* F-terminated m-HfO2(-111) (18.3 F nm⁻²), C atom (bonded to 3 H and N; one of 6 alike) of intact adsorbed ZrCp(NMe2)3, at a coverage of 0.76/nm²: r2SCAN ΔSCF on r2SCAN+rVV10 geometries (remark: not checked against measurements; the surface is metastable, as it has a lower form; partly dissociated, with a bond stretched by over 18%; a bond of the surface opens) C 1s XPS peak shift on the binding-energy scale, referenced to the C site bonded to 3 H and N in the gas-phase ZrCp(NMe2)3 precursor 1.40 eV, initial-state part of the C 1s shift (relative to C bonded to 3 H and N in gaseous ZrCp(NMe2)3) 2.31 eV, ΔE_FS(C 1s) relative to C bonded to 3 H and N in gaseous CpZr(NMe2)3 -0.91 eV
* Ru(0001) (clean surface), C atom (in C14H18Ru; bonded to 2 H and 2 C; one of 2 alike) of reacted Ru(EtCp)2 (rearranged), at a coverage of 0.99/nm²: r2SCAN ΔSCF on r2SCAN+rVV10 geometries (remark: not checked against measurements; other products may be lower; the hole is probably overscreened in this small cell; a charge-transfer final state, so the main line may lie higher) core-level C 1s binding-energy shift (relative to C bonded to 2 H and 2 C in gaseous Ru(EtCp)2, after adding the adsorbate-free surface's work function) 0.20 eV, final-state (screening) part of the C 1s shift (relative to C bonded to 2 H and 2 C in gaseous Ru(EtCp)2, after adding the adsorbate-free surface's work function) -1.41 eV
* hydroxylated monoclinic ZrO2(001), with 7.5 bridging OH per nm², C atom (in C12H29N3Ta; bonded to 2 H, N and C; one of 4 alike) of the adsorbed product of the step O-H* + Ta(NtBu)(NEt2)3 → O-Ta(NtBu)(NEt2)2* + HNEt2, coverage 0.93 per nm²: HSE06 ΔSCF on r2SCAN+rVV10 geometries (remark: not checked against measurements; the product may have lower forms) core-level C 1s binding-energy shift (relative to C bonded to 2 H, N and C in gaseous Ta(NtBu)(NEt2)3, a mean over 6 such atoms) -0.63 eV
* clean (10-10) surface of β-Si3N4, C atom (in a molecule with no bond to the surface; bonded to 3 H and Ga; C-Ga 1.92 Å) of intact adsorbed GaMe3, at a coverage of 0.76/nm²: HSE06 ΔSCF on r2SCAN+rVV10 geometries (remark: not checked against measurements; partly dissociated, with a bond stretched by over 18%; at best metastable, as a reacted form is lower; less sure, as electrons probably drifted into a level that the hole pulls down; a charge-transfer final state, so the main line may lie higher) C 1s XPS chemical shift vs. gas-phase Ga(CH3)3 (C bonded to 3 H and Ga) 2.43 eV
* OH-terminated α-cristobalite SiO2(101) bearing 4.9 single Si–OH groups per square nanometer, C atom (in a molecule with no bond to the surface; bonded to O and 2 C; one of 4 alike) of intact adsorbed Pd(acac)2, at a coverage of 0.61/nm²: r2SCAN ΔSCF on r2SCAN+rVV10 geometries (remark: not checked against measurements) core-level C 1s binding-energy shift (relative to C bonded to O and 2 C in gaseous Pd(acac)2) 0.61 eV, initial-state part of the C 1s shift (relative to C bonded to O and 2 C in gaseous Pd(acac)2) 1.18 eV, final-state (screening) part of the C 1s shift (relative to C bonded to O and 2 C in gaseous Pd(acac)2) -0.57 eV
* α-Al2O3 (R-3c), C on O's site next to Ca on Al's site, charge +1, atom: C with 2 O at 1.51 to 1.56 Å, 2 Al at 1.92 to 1.93 Å and 1 Ca at 2.46 Å, part of the defect: r2SCAN ΔSCF (remark: such values missed their lab check; less sure, as charge may have moved towards the hole) ΔE_B(C 1s) relative to C_Al (q = +1) -5.97 eV, core-hole screening contribution to the C 1s binding-energy shift with respect to substitutional C_Al with charge +1 -0.26 eV
* OH-terminated anatase TiO2(001) (4.7 terminal OH nm⁻²), C atom (in C6H16N2Ti; bonded to 3 H and C; one of 2 alike) of the adsorbed product of the step O-H* + O-Ti(NEtMe)3* → (O)2Ti(NEtMe)2* + HNEtMe (earlier: Ti(NEtMe)4 binds at O-H and loses NEtMe as HNEtMe), at a coverage of 0.78/nm²: r2SCAN ΔSCF on r2SCAN+rVV10 geometries (remark: not checked against measurements; the real surface's full reconstruction is left out; the product may have lower forms) core-level C 1s binding-energy shift (relative to C bonded to 3 H and C in gaseous Ti(NEtMe)4) 0.28 eV, initial-state part of the C 1s shift (relative to C bonded to 3 H and C in gaseous Ti(NEtMe)4) 0.97 eV, final-state (screening) part of the C 1s shift (relative to C bonded to 3 H and C in gaseous Ti(NEtMe)4) -0.69 eV
* bare Ir(111), C atom (in C8H24N4Ta; bonded to 3 H and N; one of 8 alike) of the adsorbed product of the step Ta(NMe2)5 → Ta(NMe2)4* + NMe2*, coverage 0.98 per nm²: PBEsol ΔSCF on r2SCAN+rVV10 geometries (remark: not checked against measurements; the product may have lower forms) C 1s BE shift (adsorbate-free surface WF added, ref. C bonded to 3 H and N in PDMAT gas) -0.14 eV
* clean, distorted cubic TaN(100) surface, C atom (bonded to 3 H and N; one of 8 alike) of intact adsorbed Hf(NMe2)4, at a coverage of 0.65/nm²: r2SCAN ΔSCF on r2SCAN+rVV10 geometries (remark: not checked against measurements; the thin slab distorts; the surface is metastable, as it has a lower form; the slab is probably too thin, so it may be 0.4 eV off; the hole is probably overscreened in this small cell; a charge-transfer final state, so the main line may lie higher) core-level C 1s binding-energy shift (relative to C bonded to 3 H and N in gaseous Hf(NMe2)4, a mean over 8 such atoms, after adding the adsorbate-free surface's work function) -0.44 eV, final-state (screening) part of the C 1s shift (relative to C bonded to 3 H and N in gaseous Hf(NMe2)4, a mean over 8 such atoms, after adding the adsorbate-free surface's work function) -1.36 eV